{"compound": "a-SiO2 surface at a coverage of 4.1 OH/nm²", "system": "band of the O-H stretch of hydrogen-bonded OH bonded to Si (the higher in wavenumber of 2 such; 2 modes per cell), lateral cell size 1.5 nm²", "method": "rev-vdW-DF2", "remark": "one small patch, and a learned potential made the glass", "average length of the stretching bonds [Å]": 0.984}